Computed values

compound, case, theory, result
[Ni(C3H6NO3)(H2O)4]⁺ cation in water, "octahedral, triplet, ligand bound by 1 amine N and 1 carboxyl O, protonated at alcohol O; ligand, in any protonation state: L-serinate", B3LYP-D4/C-PCM with 12 explicit outer waters, mean nickel–carboxyl oxygen bond length 2.037 Å; average Ni–N(amine) bond length 2.089 Å; d_avg(Ni–OH₂) 2.123 Å; number of H-bonds donated to outer-shell waters 8; number of solute–outer water hydrogen bonds with the solute as acceptor 7
[Ni(C4H2O4)(H2O)5]⁰(aq), "octahedral, triplet, ligand bound by 1 carboxyl O; ligand, in any protonation state: maleate", B3LYP-D4/C-PCM with 12 explicit outer waters, mean nickel–carboxyl oxygen bond length 2.059 Å; d_avg(Ni–OH₂) 2.105 Å; number of H-bonds donated to outer-shell waters 7; number of solute–outer water hydrogen bonds with the solute as acceptor 9
aqueous [Ni(C6H5O7)(H2O)3]⁻, "octahedral, triplet, ligand bound by 1 alcohol OH and 2 carboxyl O, protonated at coordinated alcohol O; ligand, in any protonation state: citrate", B3LYP-D4/C-PCM with 12 explicit outer waters, mean nickel–carboxyl oxygen bond length 2.051 Å; mean bond length from Ni to the ligand's alcohol OH 2.096 Å; d_avg(Ni–OH₂) 2.098 Å; number of H-bonds donated to outer-shell waters 5; number of solute–outer water hydrogen bonds with the solute as acceptor 11
[Ni(C2H4NO2)2(H2O)2]⁰(aq), "octahedral, triplet, ligand bound by 2 amine N and 2 carboxyl O; ligand, in any protonation state: glycinate", B3LYP-D4/C-PCM with 12 explicit outer waters, mean nickel–carboxyl oxygen bond length 2.087 Å; average Ni–N(amine) bond length 2.091 Å; d_avg(Ni–OH₂) 2.152 Å; number of H-bonds donated to outer-shell waters 6; number of solute–outer water hydrogen bonds with the solute as acceptor 6